Task: estimate the BEEF-vdW result for BaPdAg2In4 [R-3m].
Answer: density of states within about 0.4 eV of the Fermi energy 0.422 states/eV per atom

Task: estimate the AM05 result for a Mg substitutional on Nb (5-fold site) in gamma-N$_{3}$Nb$_{4}$ (x_Mg = 25%).
Answer: density of states within about 0.4 eV of the Fermi energy 0.345 states/eV per atom

Task: estimate the r2SCAN result for a Pt substitutional on Al (next to 6 Al and 8 Ru) in Al$_{3}$Ru$_{2}$ [I4/mmm] (x_Pt = 6.67%).
Answer: density of states within about 0.4 eV of the Fermi energy 0.235 states/eV per atom

Task: estimate the PBEsol result for a Pb substitutional on Ti (next to 4 Nb and 8 Si) in NbSi$_{4}$Ti$_{2}$V [Pmmm] (x_Pb = 25%).
Answer: density of states within about 0.4 eV of the Fermi energy 0.577 states/eV per atom

Q: What does HISS give for N$_{3}$Ti$_{2}$W$_{2}$ [I4/mmm]?
A: The density of states within about 0.4 eV of the Fermi energy is 0.244 states/eV per atom.

Task: estimate the r2SCAN result for a Zr substitutional on Al in L10 manganese aluminum (substitution level 1/16).
Answer: density of states within about 0.4 eV of the Fermi energy 0.531 states/eV per atom, spin polarization near E$_{F}$ -36.97 %, net spin magnetization integrated over the cell 41.52 μ_B and largest on-site spin moment 2.833 μ_B

Q: What does r²SCAN+rVV10 give for a Cr substitutional on Mn in B$_{2}$MnRh$_{5}$Sc$_{2}$ [P4/mbm] (substitution level 1/4) (remark: not the ground state)?
A: The density of states within about 0.4 eV of the Fermi energy is 0.392 states/eV per atom, the spin polarization near E$_{F}$ is 33.73 %, the net spin magnetization integrated over the cell is 15.62 μ_B and the largest on-site spin moment is 4.030 μ_B.

Task: estimate the r²SCAN-L result for Ta substituting for V (next to 8 Mo and 6 V) in VMo [Pmmn] (6.25% Ta).
Answer: density of states within about 0.4 eV of the Fermi energy 0.871 states/eV per atom